First-principles data

According to r²SCAN+rVV10, LiAgIn₂Se₄ (I4̄) has an energy spacing of the two uppermost valence bands of 0.00 eV. According to r2SCAN meta-GGA, Ba3Cu2Al7 (R-3m) has an occupation n_5p per Ba atom of 5.9, a barium 5p band centre (filled states only, Fermi level at zero) of -13.41 eV, an occupation n_3d per Cu atom of 9.7, a copper 3d band centre (filled states only, Fermi level at zero) of -3.37 eV, an occupation n_3p per Al atom of 2.5 and an aluminum 3p band centre (filled states only, Fermi level at zero) of -2.48 eV. According to r²SCAN+rVV10, AgV2F12 (P-1) has an opposite-spin valence band edge below the VBM of 0.06 eV and an opposite-spin conduction band edge above the CBM of 0.91 eV. According to r²SCAN+rVV10, Ba₃AsP (P2₁/c) has an average Bader charge of Ba of 1.26 e, an average Bader charge of As of -1.85 e and an average Bader charge of P of -1.92 e. At the r2SCAN meta-GGA level, La₃Zr₂TaN₆ (C2/m) shows a Bader volume averaged over La sites of 19.1 Å³, a Bader volume averaged over Zr sites of 11.4 Å³, a Bader volume averaged over Ta sites of 10.8 Å³ and a Bader volume averaged over N sites of 13.2 Å³. According to r2SCAN meta-GGA, Rb₆Si₁₀O₂₃ (Amm2) has a stiffness matrix element C44 of 23.0 GPa, a stiffness matrix element C55 of 29.5 GPa and a stiffness matrix element C66 of 26.0 GPa. According to r2SCAN meta-GGA, ZrRu4Zn2Ge (P4/mmm) has a shortest Ru–Ge distance of 2.58 angstrom, a shortest Ru–Zn distance of 2.58 angstrom and a shortest Zr–Ru distance of 2.73 angstrom. According to r2SCAN meta-GGA, CaCu5 (R32) has an occupation n_3d per Cu atom of 9.8 and a copper 3d band centre (filled states only, Fermi level at zero) of -2.95 eV.